First-principles data

r2SCAN predicts that RbSnSb (space group P3m1) has a mh* (harmonic average over directions) of 0.252 m_e.
PBEsol gives MgLa2GeO6 (space group C2/m) (remark: doubtful) a mh* (harmonic average over directions) of 1.528 m_e.
r²SCAN+D3(BJ) predicts that RbNaZnO2 (space group I4mm) (remark: doubtful) has a mh* (harmonic average over directions) of 2.025 m_e.
PBEsol predicts that Ge6STe5 (space group C2/m) (remark: doubtful: the gap is so narrow that the bands may be inverted) has a mh* (harmonic average over directions) of 0.022 m_e.
GAM predicts that AuC4N3 (space group Ima2) has a mh* (harmonic average over directions) of 1.932 m_e.
PBEsol predicts that ZnGaAsO (space group Pca21) (remark: doubtful: the gap is so narrow that the bands may be inverted) has a mh* (harmonic average over directions) of 1.164 m_e.
BEEF-vdW gives Rb2CaZnF6 (space group Fm-3m) (remark: doubtful) a mh* (harmonic average over directions) of 2.083 m_e.
TM predicts that RbCdIrBrCl5 (space group P1) (remark: doubtful) has a mh* (harmonic average over directions) of 2.614 m_e.
r2SCAN gives NaLi3O2 (space group P-4m2) (remark: doubtful) a mh* (harmonic average over directions) of 1.777 m_e.
mTASK gives Na2Ag2ThS4 (space group C2/m) a mh* (harmonic average over directions) of 1.131 m_e.
rSCAN predicts that Cd3ZnTe4 (space group Pmm2) has a mh* (harmonic average over directions) of 0.217 m_e.
vdW-DF3-opt1 gives CaB2SiS6 (space group P1) (remark: doubtful) a mh* (harmonic average over directions) of 1.177 m_e.
r2SCAN gives Ca2MgS3 (space group P-3m1) a mh* (harmonic average over directions) of 0.557 m_e.
PBEsol gives Ba2SrAl2O6 (space group C2/m) (remark: doubtful) a mh* (harmonic average over directions) of 2.676 m_e.
rev-vdW-DF2 predicts that Li2HgCl3I (space group P1) (remark: doubtful) has a mh* (harmonic average over directions) of 2.279 m_e.
PBEsol predicts that K2PbSSe (space group P21/m) has a mh* (harmonic average over directions) of 0.779 m_e, a GH of 6.78 GPa, an E_VRH of 17.70 GPa, an isotropic Poisson ratio (VRH) of 0.305, an aggregate compressional wave velocity VP of 2.550 km s⁻¹ and an aggregate shear-wave velocity VS of 1.351 km s⁻¹.
GAM gives LiIn2AsS2 (space group I-4m2) a mh* (harmonic average over directions) of 0.311 m_e.
HSE06 predicts that Mg4GeSe4S (space group Cm) has a mh* (harmonic average over directions) of 0.201 m_e, a frequency of the highest optical mode at Γ in the computed cell of 249.4 cm-1 and a Mg4GeS5–Mg4GeSe5 mixing energy (I4 endmembers as reference) of 6.233 meV per atom.
PBEsol predicts that Ca2BrF3 (space group Pn-3m) (remark: doubtful) has a mh* (harmonic average over directions) of 1.065 m_e.
r²SCAN-L predicts that RbCdAlBr6 (space group P312) (remark: doubtful) has a mh* (harmonic average over directions) of 2.339 m_e.
r2SCAN gives Li3BiSe3S (space group Cm) a mh* (harmonic average over directions) of 0.646 m_e.
PBEsol predicts that Rb3KTe2 (space group P-4m2) has a mh* (harmonic average over directions) of 2.196 m_e, a GH of 5.86 GPa, an E_VRH of 15.30 GPa, an elastic stiffness coefficient c11 of 20.75 GPa and an elastic stiffness coefficient c12 of 9.70 GPa.
mTASK predicts that Ti2Ru3P2 (space group R3m) has a mh* (harmonic average over directions) of 0.318 m_e.
SOGGA11 gives In4AlGaN6 (space group Pm) a mh* (harmonic average over directions) of 0.181 m_e, a GH of 58.63 GPa, an E_VRH of 155.4 GPa, an isotropic Poisson ratio (VRH) of 0.326, a Vickers hardness (empirical model) of 8.853 GPa and an aggregate compressional wave velocity VP of 5.977 km s⁻¹.
LDA predicts that KNaTeCl6 (space group P312) (remark: doubtful) has a mh* (harmonic average over directions) of 3.412 m_e.
r²SCAN+D3(BJ) gives ThSe2Cl2 (space group C2/m) (remark: doubtful) a mh* (harmonic average over directions) of 1.208 m_e.
GFN1-xTB (tight binding) predicts that TiGe3C4 (space group P3m1) has a mh* (harmonic average over directions) of 0.828 m_e, a GH of 81.35 GPa, an E_VRH of 208.3 GPa, an elastic stiffness coefficient c11 of 295.7 GPa and an elastic stiffness coefficient c12 of 105.7 GPa.
LDA predicts that Sr3La4O9 (space group R32) has a mh* (harmonic average over directions) of 2.347 m_e.
HSE06+D3(BJ) predicts that LuScCF2 (space group C2/m) (remark: doubtful) has a mh* (harmonic average over directions) of 0.847 m_e.
LDA predicts that GeSe2O8 (space group C2/m) has a mh* (harmonic average over directions) of 3.956 m_e and a frequency of the highest optical mode at Γ in the computed cell of 987.8 cm-1.
LDA predicts that RbLiMgS2 (space group I-4m2) has a mh* (harmonic average over directions) of 1.195 m_e.
LAK predicts that Sc5InN6 (space group P-3m1) has a mh* (harmonic average over directions) of 0.411 m_e.